First-principles data

| compound | symmetry | theory | remark | result |
|---|---|---|---|---|
| LaScAl2O6 | R32 | SevenNet-0+D3(BJ) (machine-learned potential) | without LO-TO splitting | highest-frequency Γ mode without LO–TO splitting 771 cm⁻¹ |
| CrMoN2 | P-6m2 | MACE-MPA-0 (machine-learned potential) | not the ground state | softest optical mode frequency at q = 0 (negative if unstable) 88.30 cm⁻¹ |